r2SCAN, against HSE06's band edges predicts that a lithium interstitial defect in Sr<sub>3</sub>Ga<sub>3</sub>Ge<sub>2</sub>SbO<sub>14</sub> (space group No. 150) has a donor ionization energy of 0.41 eV, an energy of the defect's acceptor level (E<sub>VBM</sub> = 0) of 4.64 eV and a depth ΔE of the deepest defect level from the closer of E<sub>c</sub> and E<sub>v</sub> of 0.41 eV.